First-principles data

crystal; symmetry; system; functional; remark; result
interstitial H defect in the near-interface region of a HfO2/SiO2/Si0.75Ge0.25(001) stack with the Si0.75Ge0.25 strained to match Si; -; in Si0.75Ge0.25, 6.6 Å from the lower Si0.75Ge0.25(001)/SiO2 interface (no. 4), bonded to 2 Si for q = +1 and 1 Si for q = -1; HISS; "one site in one model; the same calculation in HSE06 missed its lab check"; transition level above valence band of Si0.75Ge0.25 (+1/-1) 0.75 eV
amorphous oxide with a metal composition of In:Ga:Zn = 2:1:1; -; O atom (neighbours Ga at 1.81 Å (which has 4 O), Zn at 1.93 Å (4 O), In at 2.12 Å (6 O)), defect-free quenched model 4 in its rearranged, lower-energy state, convolved with a 1 eV broadening function, energy axis calibrated on the observed ZnO peak; r2SCAN with half a core hole; "not checked against measurements; a learned potential made the glass"; peak cross-section of the O K-edge absorption (the only peak) 1.13 Mb
germanium-doped o-HfO2 (Pbcn), dopant content 25% of cation sites; -; zero pressure, one Hf24Ge8O64 SQS; DFT-PBEsol; "not checked against measurements; the monoclinic phase is strongly distorted"; energy relative to the monoclinic phase 23.2 meV per formula unit
the gas-phase reaction GaBr2 → GaBr + Br; -; -; CCSD(T)//PBE0-D3(BJ); not checked against measurements; bond dissociation enthalpy at 298 K 136.8 kJ/mol
amorphous HfO2 with 6.7 OH per nm²; -; "reaction O-[C3H9Si]* + Hf(NMe2)4 → O-Hf(NMe2)3* + [C3H9Si]NMe2 (Hf(NMe2)4 = tetrakis(dimethylamido)hafnium) at a full inhibitor layer of hexamethyldisilazane (bound by SiMe3(NHSiMe3) + H* → SiC3H9* + SiC3H11N; 2.5 per nm²), 1.19 nm² cell, gas at 10 Pa"; transition-state theory on ωB97M-V//r2SCAN+rVV10; "not checked against measurements; an unconfirmed saddle; one patch of a glass that a learned potential made; other bonds change too; with estimated vibrations"; log10 of the rate constant of the reaction from the adsorbed state in s⁻¹ (250 °C) -8.4
bare amorphous InGaZnO4 substrate; -; "N atom (in C6H16NSi; bonded to 2 C and Si, and to Ga of the surface) of reacted SiH3(NiPr2) (split into C6H16NSi (on Ga and O) and H (on Zn)), adsorbed at a surface density of 0.86 × 10¹⁴ per cm²"; r2SCAN ΔSCF on r2SCAN+rVV10 geometries; "its lab check passed, but had no case like this; one small patch, and a learned potential made the glass; other products may be lower"; core-level N 1s binding energy (from the vacuum level of the adsorbate-free surface, calibrated to one measured line) 405.64 eV
oxidative reaction of H2SO5 with the Si–H bond of the silicon model cluster SiH(SiH3)2–H in aqueous medium; -; concerted oxidation pathway, 3 extra explicit waters, 1 mol L⁻¹ pre-associated etchant; ωB97M-V/SMD//B3LYP-D4; this method missed its lab check; "Gibbs energy of the reactant complex relative to the separated reactants (25 °C) 31.7 kJ/mol; Gibbs energy of the product complex relative to the separated reactants (25 °C) -396.2 kJ/mol"
tetragonal tin(II) oxide; -; Sn-site Pb; DFT-HSE06; this method missed its lab check; only stable charge 0.00 e
cubic yttrium sesquioxide; Ia-3; O vacancy, charge +1, spin 1/2, about C1 symmetry, nucleus: Y with 5 O at 2.21 to 2.31 Å, with the most spin; r2SCAN on HSE06 geometries; -; net spin on the atom (in its Voronoi cell) 0.216 electrons
carbon; Fd-3m; pure shear stress on the (111) plane in the [-1-12] direction; DFT-r2SCAN; -; stiffness of the softest long-wavelength acoustic wave (at 26.2% shear strain) 153.9 GPa
the reaction cyclo[C(CHCH3)CHCHCHCH]* + O* → cyclo[C(CHCH2)CHCHCHCH]* + OH* on Rh(211); -; -; RPBE//rev-vdW-DF2; not checked against measurements; reaction energy (each species adsorbed separately) -0.48 eV
(101) surface of α-cristobalite SiO2 with a single-silanol density of 4.9 nm⁻²; -; intact adsorbed SiH2(NEt2)2, adsorbed at a surface density of 0.61 × 10¹⁴ per cm²; r2SCAN on r2SCAN+rVV10 geometries; -; shift of the vacuum level by the adsorbate (relative to the adsorbate-free surface) -0.86 eV
HI adsorbed on the N/Ti termination of TiN(100); -; -; RPBE//rev-vdW-DF2; the same calculation in rev-vdW-DF2 missed its lab check; adsorption energy (negative if bound) 0.07 eV
tungsten mononitride; Pm-3m; W-site Mo, chemical-potential range limited by precipitation of the pure elements or by vacancies forming spontaneously, without other compounds as competing phases; RPBE on r2SCAN geometries; not checked against measurements; "solution energy (W-rich, Mo from bulk Mo) -0.02 eV; solution energy (N-rich, Mo from bulk Mo) -0.50 eV"
isolated neutral Nb–Cd atom pair; -; pair energy minus the sum of the isolated-atom energies, lowest state found; scalar-relativistic MP2; not checked against measurements; "interaction energy (0.45 Å apart) 3877.9 eV; interaction energy (0.5 Å apart) 2848.5 eV; interaction energy (0.6 Å apart) 1639.2 eV; interaction energy (0.7 Å apart) 971.2 eV; interaction energy (0.8 Å apart) 571.9 eV; interaction energy (0.9 Å apart) 345.2 eV"
amorphous Al2O3 film between (110)-oriented tungsten electrodes; -; "Al atom (bonded to 6 O at 1.82 to 2.19 Å; 3.3 Å into the amorphous Al2O3 from the electrode's outer plane) in a stack"; r2SCAN ΔSCF; "atoms' shifts narrowly missed their lab check; one small model of the interface; the stack has a lower, rebuilt form; the oxide's binding energies are probably too high"; core-level Al 2p binding energy (from the Fermi level, calibrated to one measured line) 75.42 eV